First-principles data

HSE06 gives Cs2KLuCl6 (cesium potassium lutetium chloride) (Fm-3m) a calculated lowest direct bandgap of 6.474 eV.
HISS+SOC gives MgSnBr6 (magnesium tin bromide) (R-3) (-1.5% isotropic strain within the (0001) plane) a calculated lowest direct bandgap of 2.744 eV, a strain energy per atom of 1.566 meV/atom and a mean in-plane normal stress in the tension-positive convention of -0.618 GPa.
HSE06 gives Sc5InN6 (scandium indium nitride) (P2/m) a calculated lowest direct bandgap of 1.566 eV and a hole effective mass m_h* harmonically averaged over directions of 0.477 m0.
DD-r2SCANH predicts that lanthanum sesquioxide (R-3c) has a calculated lowest direct bandgap of 6.320 eV. In the lab, La2O3 (C-form, Ia-3) shows an optical gap of 5.6 eV (film, onset of strong absorption, UV absorption edge).
HSE06 predicts that AgInSnTe4 (silver indium tin telluride) (I-4) has a calculated lowest direct bandgap of 1.311 eV.
r2SCANh gives CaSb2SnO6 (R3) ([1-100]–[0001] shear strain: +0.75%) a calculated lowest direct bandgap of 4.306 eV.
r²SCAN gives Ga3Al5Sb8 (gallium aluminum antimonide) (R3m) a calculated lowest direct bandgap of 0.778 eV.
r2SCAN+rVV10 predicts that tetrafluorogermane (I-43m) (under 2 GPa) has a calculated lowest direct bandgap of 6.156 eV.